{"compound": "GaAl4P2N3", "space_group": "C2", "method": "PBEsol", "static dielectric constant": 11.8}